Calculations on an F atom (bonded to C; one of 3 alike) of intact adsorbed CF4 on fluorinated (001)-oriented m-HfO$_{2}$ slab with 7.6 bridge-bonded F atoms per nm² (adsorption density 0.95 nm⁻²) with r2SCAN+rVV10 (remark: one of several forms of this termination; the surface is metastable, as it has a lower form) yield a bond length d(F-C) of 1.31 Å and a z coordinate relative to the highest non-hydrogen atom of the slab without adsorbate of 2.7 Å.

Calculations on the etch step (*NH)2(*O)SiF + HF(g) + H2O(g) → (*NH)2SiF2 + *OH + H2O(g) (HF breaking the Si-O back bond, with H2O as the proton's relay; NH in place of two of the site's O neighbours) on α-cristobalite SiO$_{2}$(101) surface with 4.9 single silanols/nm² (in-plane cell area of 1.63 nm²) with r2SCAN+rVV10 yield a bond length d_Si–F in the product for the bond formed in the reaction of 1.59 Å and a bond length d_O–H in the product for the bond formed in the reaction of 0.97 Å.

With DFT (LDA), we obtain for a perovskite CaTiO$_{3}$ supercell of 8 formula units with 2 Ca replaced by Nd and another 1 Ca removed (most stable configuration found, relaxed to zero stress, Pmm2, a$_{pc}$ ≤ b$_{pc}$ ≤ c$_{pc}$) (remark: not checked against measurements; the perovskite cell's tilts and polarity may come from its cation order) an average bond angle at the anions bridging octahedra of 154.6 deg.

Calculations on an Ag dopant on a Ga site in zinc-blende GaAs (charge -1, spin 1/2, about C1 symmetry, nucleus: As with 4 Ga at 2.45 to 2.47 Å, 3.95 Å from the atom with the most spin) with DD-PBE0 on HSE06 geometries (remark: sensitive to the k-mesh) yield an atomic spin population (Voronoi partitioning) of 0.037 electrons.

Calculations on a Ti atom (in I3Ti; bonded to 3 I, and to O and 2 Ir of the surface) of reacted TiI4 (split into I3Ti (on Ir and O) and I (on Ir)) on Ir(111) surface with a 1/4 ML (2×2) oxygen overlayer in fcc hollow sites (adsorption density 0.98 nm⁻²) with RPBE ΔSCF on r2SCAN+rVV10 geometries (remark: not checked against measurements; other products may be lower; less sure for a transition metal in a compound) yield a core-level Ti 2p3/2 binding-energy shift (relative to Ti bonded to 4 I in gaseous titanium tetraiodide, after adding the adsorbate-free surface's work function) of -2.30 eV.

Calculations on a Cd dopant on a Ga site paired with the Ga vacancy in wurtzite GaN (N↑ − N↓ equivalent to 2 μB at q = -2 and 1 μB at q = -3) with HISS (remark: the pair isn't bound at some charges; such barriers missed their lab check, and real ones can be far lower) yield a classical electron capture barrier at charge -2 from the configuration coordinate diagram of 0.19 eV, an E$_{b}$ (Marcus), electron capture, q = -2 of 0.22 eV and an E$_{b}$ (Marcus), hole capture, q = -3 of 1.19 eV.

Calculations on the reaction CBr4(g) → CBr3* + Br* (dissociative adsorption; CBr3 goes to the Al adatom and Br to the N rest atom) at an adatom and the nearest rest atom (bare Al and bare N) on clean AlN(000$\bar{1}$)-(2×2) surface with Al adatoms (surface supercell of 1.00 nm²) with r2SCAN+rVV10 yield a ΔZPE of reaction (separated reactants → product) of 0.01 eV.

With DFT (r2SCAN), we obtain for a C dopant on an O site in α-Al$_{2}$O$_{3}$ (N↑ − N↓ equivalent to 1 μB at q = +3 and 0 μB at q = +2) (remark: it has rearranged away from the named sites; such values missed their lab check) a Franck–Condon energy E$_{FC}$ in final charge state +3, from the ground-state geometry of initial charge state +2 of 1.65 eV, a mean number of phonons emitted (Huang–Rhys factor) on relaxing in charge state +3 from the charge +2 geometry of 22, an effective harmonic phonon energy of the q = +3 potential energy curve in the +3/+2 configuration coordinate diagram of 69 meV, a Franck–Condon energy E$_{FC}$ in final charge state +2, from the ground-state geometry of initial charge state +3 of 1.71 eV, a mean number of phonons emitted (Huang–Rhys factor) on relaxing in charge state +2 from the charge +3 geometry of 23 and an effective harmonic phonon energy of the q = +2 potential energy curve in the +3/+2 configuration coordinate diagram of 67 meV.

Calculations on a Si dopant on an Al site paired with the Al vacancy in zinc-blende AlAs (charge -2, atom: As with 3 Al at 2.40 to 2.41 Å, 2.2 Å from the defect) with PBEsol ΔSCF on r2SCAN geometries (remark: such values missed their lab check; one k-point can split like atoms by about 0.3 eV) yield an As 3d XPS chemical shift relative to the defect-free host of -1.37 eV.

With r2SCAN+rVV10, we obtain for a C atom (in a molecule with no bond to the surface; bonded to 3 H and N; one of 6 alike) of intact adsorbed HfCp(NMe2)3 on ruthenium (0001) bearing a complete H adlayer in the fcc positions (adsorption density 0.99 nm⁻²) (remark: at best metastable, as a reacted form is lower) a shortest C–H bond length of 1.09 Å, a C-H bond length (max) of 1.10 Å, a bond length d(C-N) of 1.45 Å and a z coordinate relative to the highest non-hydrogen atom of the slab without adsorbate of 3.8 Å.

Calculations on a free-standing (011) film of 6 cation layers cut from polar orthorhombic (Pca21) ZrO2 (polar axis c, bare) with HSE06 on r2SCAN+rVV10 geometries (remark: this method missed its lab check; it may have no barrier to the lower form; only metastable; the k-mesh can miss a band edge) yield an IP (bulk VBM, P⁺ surface) of 6.62 eV and an ionization energy from the bulk VBM at the negative polar surface of 7.79 eV.

With r2SCAN+rVV10//rev-vdW-DF2, we obtain for the reaction Rh(cod)(Cp)* → Rh(cod)* + (Cp)* on Rh(211) (cod: 1,5-cyclooctadiene) (remark: the same calculation in rev-vdW-DF2 missed its lab check; an adsorbate's ring lies on the surface, and has nearly left its metal; the slab's lower magnetic state isn't used) a forward activation barrier from the adsorbed reactant of 0.31 eV.

With DFT (r2SCAN), we obtain for an O atom (bonded to 1 Ga and 2 Zn; 2.95 Å from the defect) at an O vacancy holding one H (charge -1; as H on metal; the missing O was bonded to 1 In, 1 Ga and 1 Zn; nearest metals In at 1.6 Å, Zn at 1.9 Å, Ga at 2.1 Å, Ga at 3.1 Å and Ga at 3.3 Å) in a-In–Ga–Zn–O with cation ratio In:Ga:Zn = 1:2:1 (remark: not checked against measurements; a learned potential made the glass; it may ionize in a larger cell; metals trap two of the electrons, and in HSE06 such forms are almost never as stable as charge +1; includes a lasting rearrangement of the glass; without the cell's charged background, about 0.2 eV higher per unit of positive charge; with the core hole its sign may differ) an initial-state O 1s core-level shift (CLS) from the mean O binding energy in the defect-free film of -0.21 eV and an initial-state oxygen 1s core-electron binding energy minus that of the same atom without the defect of 0.15 eV.

Calculations on Pt(CH2CHCH2)2 adsorbed on Si-terminated PtSi(011) (axes b < a < c) precovered with 3.8 N(CH3)2 per nm² (A = 1.58 nm²) with rev-vdW-DF2 yield a net charge of the adsorbed species by Bader analysis of -1.56 e, an adsorption-induced work function change of -0.17 eV and a highest-frequency harmonic mode of the adsorbate of 3128 cm^-1.